Within ωB97M-V/C-PCM//B3LYP-D4 with no outer waters and a literature proton hydration energy, the aqueous half-reaction [VOF4(H2O)]⁻ + e⁻ ⇌ [VOF4]²⁻ + H2O (remark: the same calculation in ωB97M-V/SMD missed its lab check) is found to have a standard half-cell reduction potential versus SHE of 0.70 V.